Computed values

[r2SCAN+rVV10] a shorted capacitor of tetragonal (P4mm) PbTiO3 (001) on SrO-ended SrRuO3(001) and under Au(001), 17 cation planes thick, ending in TiO2, cubic perovskite SrRuO3 and fcc Au strained to fit the film, abrupt single-domain model, polarized away from the top interface, reached by spontaneous reversal from the opposite polarity, at the interface that the polarization points toward (remark: not checked against measurements; the top electrode is strained by up to 5.7%; the film reconstructed here): 2D density of Ti(film)···O(electrode) close contacts = 6.6 per nm², shortest Ti(film)–O(electrode) distance = 1.80 angstrom, interatomic distance averaged over Ti(film)···O(electrode) contacts = 1.80 angstrom, 2D density of O(film)···Sr(electrode) close contacts = 26.6 per nm², shortest O(film)–Sr(electrode) distance = 2.97 angstrom, interatomic distance averaged over O(film)···Sr(electrode) contacts = 2.97 angstrom